| formula | system | method | remark | result |
|---|---|---|---|---|
| amorphous SiO2 surface carrying 4.1 × 10¹⁴ OH/cm² | band of the N-C stretch of CH2 bonded to C and N (mixed with the N-C stretch of CH3 bonded to N; skeletal bend at Hf bonded to three N and O; one mode per cell) at the reacting site before the step O-H* + O-Hf(NEtMe)3* → (O)2Hf(NEtMe)2* + HNEtMe (earlier: Hf(NEtMe)4 binds at O-H and loses NEtMe as HNEtMe), in-plane cell area of 1.5 nm² | rev-vdW-DF2 | such values missed their lab check in r2SCAN+rVV10; one small patch, and a learned potential made the glass | harmonic wavenumber 1143 cm-1 |
| amorphous InGaZnO4 (cooled at 270 K/ps) | Ga atom (bonded to 5 O at 1.86 to 2.08 Å), defect-free, quenched sample 1 | r2SCAN with semicore states | such values missed their lab check; a learned potential made the glass | quadrupole coupling C_Q of ⁷¹Ga 18.2 MHz |
| Rh(acac)3/HCOOH thermal ALD process for Rh on Rh(211) | doses: 10 Pa for 2 s then 100 Pa for 10 s, with 5 s purges, acac: acetylacetonate | a mean-field microkinetic model on rev-vdW-DF2 (worse than guessing on published processes) | this model missed its lab check; every site acts as a step edge in the model; the model has no sink for the precursor's carbon, so any that stays limits growth; no sign that the precursor is stable; the precursor may go on decomposing, so the real window may end far lower; the film may be impure | highest temperature of the ALD window (scanned from 50 to 400 °C) 400 °C |
| [Ag(S2O3)(H2O)]⁻ in aqueous solution | linear, singlet, ligand bound by 1 S; ligand, in any protonation state: thiosulfate | B3LYP-D4/C-PCM with no outer waters | - | O-H bond length of the most positive H 0.972 Å; zero-point energy 101.2 kJ/mol; coordination number of Ag 2 |